Simulation summary

## Cd1 Cu4 Sc1 (space group F-43m), (110) biaxial strain, ε = -2.4%
PET-MAD-S 1.6 (machine-learned potential) results
energy relative to the unstrained structure: 11.50 meV atom⁻¹
mean in-plane stress σ∥ (positive = tensile): -5.584 GPa

## CdAlSbSe (space group R3m), -3% biaxial strain in the (0001) plane, other dimensions held
optB88-vdW results
energy relative to the unstrained structure: 19.77 meV atom⁻¹
mean in-plane stress σ∥ (positive = tensile): -3.767 GPa

## InAlN2 (space group P3m1), -0.8% uniaxial strain along [1-100]
r2SCAN results
energy relative to the unstrained structure: 0.613 meV atom⁻¹
uniaxial normal stress (compression negative): -1.779 GPa

## AlB4N5 (space group R3m), +1% biaxial strain in the (0001) plane, other dimensions held
GFN1-xTB (tight binding) results
energy relative to the unstrained structure: 3.147 meV atom⁻¹
mean in-plane stress σ∥ (positive = tensile): 7.093 GPa

## O3 W1 (space group P-42_1m), (100) in-plane biaxial strain of -2.25%, no out-of-plane cell relaxation
PET-OMat-S (machine-learned potential) results
remark: doubtful
energy relative to the unstrained structure: 16.77 meV atom⁻¹
mean in-plane stress σ∥ (positive = tensile): -8.679 GPa

## S1 Zn1 (space group P3m1), (10-10) in-plane biaxial strain of -1.5%, no out-of-plane cell relaxation
Stillinger-Weber (force field) results
energy relative to the unstrained structure: 5.612 meV atom⁻¹
mean in-plane stress σ∥ (positive = tensile): -3.373 GPa

## L10 NiFe (space group P4/mmm), +3% strain applied along the [100] axis
optPBE-vdW results
remark: doubtful
energy relative to the unstrained structure: 8.312 meV atom⁻¹

## Au2S (space group Pn-3m), +1.6% uniaxial strain along [111], other dimensions held
PBEsol results
energy relative to the unstrained structure: 1.608 meV atom⁻¹
uniaxial normal stress (compression negative): 1.376 GPa

## C1 Mg1 N2 (space group P6_3/mmc), -1.2% strain applied along the [1-100] axis
SevenNet-l3i5 (machine-learned potential) results
energy relative to the unstrained structure: 0.510 meV atom⁻¹
uniaxial normal stress (compression negative): -1.216 GPa

## O4 Si1 Ti1 (space group I-4), (001) biaxial strain, ε = +1.5%
r2SCAN results
energy relative to the unstrained structure: 2.458 meV atom⁻¹
mean in-plane stress σ∥ (positive = tensile): 1.327 GPa

## Si6GeC5 (space group P31m), +3% shear strain between [1-100] and [0001]
MACE-MPA-0 (machine-learned potential) results
energy relative to the unstrained structure: 2.727 meV atom⁻¹
tangential stress: 2.380 GPa

## hafnon (HfSiO4), (001) in-plane biaxial strain of +3%, no out-of-plane cell relaxation
OFR2 results
energy relative to the unstrained structure: 26.80 meV atom⁻¹
mean in-plane stress σ∥ (positive = tensile): 12.60 GPa

## Sc2O2Se (space group P-3m1), -1% uniaxial strain along [0001]
MS-PBEl results
energy relative to the unstrained structure: 0.975 meV atom⁻¹
uniaxial normal stress (compression negative): -1.892 GPa

## delafossite LaCuO2, (0001) biaxial strain, ε = -1.2%
PBEsol results
energy relative to the unstrained structure: 2.804 meV atom⁻¹
mean in-plane stress σ∥ (positive = tensile): -2.140 GPa

## zinc-blende CdSe, +1% strain applied along the [110] axis
mBEEF results
energy relative to the unstrained structure: 0.321 meV atom⁻¹
uniaxial normal stress (compression negative): 0.519 GPa

## SC16 GaAs (space group Pa-3), +1% strain applied along the [001] axis
HSE06 results
energy relative to the unstrained structure: 0.765 meV atom⁻¹
uniaxial normal stress (compression negative): 1.133 GPa

## beta-TaNO (space group P2_1/c), (010) biaxial strain, ε = +0.8%
PET-OMAD-S+D3(BJ) (machine-learned potential) results
energy relative to the unstrained structure: 1.954 meV atom⁻¹
mean in-plane stress σ∥ (positive = tensile): 3.840 GPa

## O1 Zn1 (space group F-43m), -2.4% strain applied along the [001] axis
rSCAN results
energy relative to the unstrained structure: 1.337 meV atom⁻¹
uniaxial normal stress (compression negative): -1.330 GPa

## K2NiF4-type Ca2SiO4, strained +4.5% in shear between [001] and [100]
rev-vdW-DF2 results
energy relative to the unstrained structure: 7.159 meV atom⁻¹
tangential stress: 4.764 GPa

## Br6 Cu1 Hf1 Li1 (space group R3), strained +1.5% in shear between [1-100] and [0001]
r²SCAN+D3(BJ) results
energy relative to the unstrained structure: 0.104 meV atom⁻¹
tangential stress: 0.083 GPa

## Al2Se2Te (space group I41md), -1.5% uniaxial strain along [100]
PBEsol results
energy relative to the unstrained structure: 1.031 meV atom⁻¹
uniaxial normal stress (compression negative): -0.795 GPa

## Cu2 Fe1 Pd1 (space group P4mm), -1% strain applied along the [100] axis
EAM (force field) results
energy relative to the unstrained structure: 0.128 meV atom⁻¹
uniaxial normal stress (compression negative): -0.331 GPa

## H4 La4 S2 Se1 Te1 (space group C2/m), (001) in-plane biaxial strain of +2.4%, no out-of-plane cell relaxation
r2SCAN results
energy relative to the unstrained structure: 12.20 meV atom⁻¹
mean in-plane stress σ∥ (positive = tensile): 3.885 GPa

## ordered Si0.5Ge0.5Cl2 (space group Pmn2_1), (100) biaxial strain, ε = +3%
r²SCAN+D3(BJ) results
energy relative to the unstrained structure: 2.342 meV atom⁻¹
mean in-plane stress σ∥ (positive = tensile): 0.405 GPa

## CuPt-ordered In0.5Al0.5P (space group R3m), +2% strain applied along the [0001] axis
GFN1-xTB (tight binding) results
energy relative to the unstrained structure: 2.983 meV atom⁻¹
uniaxial normal stress (compression negative): 1.991 GPa

## In2 Te5 (space group C2/m), +1.5% strain applied along the [010] axis
r²SCAN+D3(BJ) results
energy relative to the unstrained structure: 1.181 meV atom⁻¹
uniaxial normal stress (compression negative): 0.724 GPa

## pseudowollastonite-type SrSiO3, (100) biaxial strain, ε = -1.6%
PBEsol results
energy relative to the unstrained structure: 3.800 meV atom⁻¹
mean in-plane stress σ∥ (positive = tensile): -2.628 GPa

## Cd1 Cl6 Cs2 Sr1 (space group Fm-3m), (110) biaxial strain, ε = -1.6%
r2SCAN results
energy relative to the unstrained structure: 2.529 meV atom⁻¹
mean in-plane stress σ∥ (positive = tensile): -0.800 GPa

## Ag1 Bi1 Br6 Cs2 (space group Fm-3m), (001) biaxial strain, ε = +1%
PBEsol results
energy relative to the unstrained structure: 0.958 meV atom⁻¹
mean in-plane stress σ∥ (positive = tensile): 0.456 GPa

## BaSr5Si2O10 (space group Fmm2), -3.6% biaxial strain in the (001) plane, other dimensions held
PET-OMAD-S (machine-learned potential) results
energy relative to the unstrained structure: 26.41 meV atom⁻¹
mean in-plane stress σ∥ (positive = tensile): -9.012 GPa

## Ga1 P1 S1 Se3 (space group P1), (001) biaxial strain, ε = +1.5%
PBEsol results
energy relative to the unstrained structure: 0.590 meV atom⁻¹
mean in-plane stress σ∥ (positive = tensile): 0.251 GPa

## Cd3 Se4 Sn1 (space group I-42m), +1% strain applied along the [100] axis
PBEsol results
energy relative to the unstrained structure: 0.156 meV atom⁻¹
uniaxial normal stress (compression negative): 0.168 GPa